DFT results

We ran GGA-PBEsol on the ScBiO3 (001) surface in #62 (11.1 Å film) and found that its computed electronic band gap is 2.15 eV.

We ran HSE on Mg2ZnCd2HgTe6 in #8 and found that its computed electronic band gap is 1.75 eV.